Pr2MgO4 (Cmce)
functional: r²SCAN
volume: 13.4 A^3/atom

LiAgAl2S4 (I-4)
functional: GGA-PBE
volume: 20.9 A^3/atom

IrTeCl (P213)
functional: r²SCAN+D4
volume: 20.8 A^3/atom

BaMg3Te4 (I-42m)
functional: r²SCAN+rVV10
volume: 33.6 A^3/atom